| crystal | system | functional | remark | CTL (+1/0) referenced to the VBM of single-layer WS2 [eV] |
|---|---|---|---|---|
| interstitial H near the interface of amorphous HfO2 on monolayer WS2 | 5.6 Å into the amorphous HfO2 from interface 2, bonded to 1 O at charge +1, bonded to 3 Hf at charge -1 | r2SCAN+rVV10 | one site in one model; one charge is only metastable; the H stays a proton, with its electrons on the stack's own atoms; its depth differs with its charge; the same calculation in HSE06 missed its lab check | 4.27 |